Computed values

Formula; Space group; System; Functional; Remark; Electron affinity [eV]; measured
wurtzite SiGe; P63mc; (11-20) surface, 7.8 Å film, hydrogen-capped; HSE06@PBE; -; 2.84; -
(101̄0)-oriented BaCa₂F₆ surface; No. 164; 3.5 Å thick layer; HSE06@PBE; -; 1.76; -
(112̄0)-oriented NaYAsBr surface; No. 160; 4.1 Å thick layer; HSE06@PBE; -; 2.45; -
Cu₂O (cuprous oxide); No. 224; (111) slab, 12.5 Å thick layer; vdW-DF-cx; -; 4.50; Cu2O (cuprite, Pn-3m): electron affinity = 3.1 eV (300 K, approximate)
(001)-oriented cubic CsO₄Cl surface; No. 216; 12.1 Å thick layer; revTPSS; -; 1.08; -
In₃Sb₃Se₂STe₆; -; 2D slab; DFT (PBEsol); doubtful; 5.03; -
(112̄0)-oriented Na₃LiS₄ surface; No. 187; 10.8 Å thick layer; DFT (PBEsol); -; 3.12; -
α-tin monoxide; No. 129; 2D slab, 5 monolayers; PBE+D3(BJ); -; 4.02; SnO (P4/nmm): electron affinity = 3.8 eV (printed film about 4 nm thick, UPS)
(101̄0)-oriented wurtzite cadmium selenide surface; No. 186; 3.8 Å thick layer; DFT-LDA; -; 4.09; CdSe (wurtzite, P63mc): electron affinity = 4.95 eV (300 K)
ZrS₂ (zirconium disulfide); No. 29; (100) slab, 9.6 Å thick layer; optB88-vdW; -; 3.36; -
(110)-oriented tetragonal silver indium sulfide surface; -; 4.2 Å thick layer; r2SCAN meta-GGA; -; 3.99; -
MgZnO2; I41/amd; (001) surface, 8.5 Å film; DFT (PBEsol); -; 3.19; -
HfSnPt₂S₈; -; 2D slab; r2SCAN+rVV10; -; 5.31; -
(001)-oriented Al₂Si₂O₇ surface; No. 15; 8.8 Å thick layer; PBE0@PBE; -; 1.20; -
HfTiO₄ (hafnium titanate); No. 11; (010) slab, 7.7 Å thick layer; HSE03; -; 3.13; -
cubic KBH4; F-43m; (110) surface, 9.5 Å film; DFT (PBE); -; 1.22; -